Simulation summary

[LAK on r²SCAN geometries] amorphous InGaZnO4 quenched at 3 K/ps, O atom (of a hydroxyl; neighbours In at 2.22 Å (which has 6 O), In at 2.25 Å (6 O), Zn at 2.32 Å (5 O); H at 0.976 Å; 0.98 Å from the defect) at interstitial H (charge +1; as a hydroxyl; nearest metals Zn at 2.3 Å, In at 2.7 Å, In at 2.7 Å, In at 2.8 Å and Zn at 3.0 Å) (remark: such values missed their lab check; a learned potential made the glass): oxygen-17 quadrupolar coupling C_Q = -5.90 MHz, asymmetry ηQ of the quadrupole coupling tensor = 0.23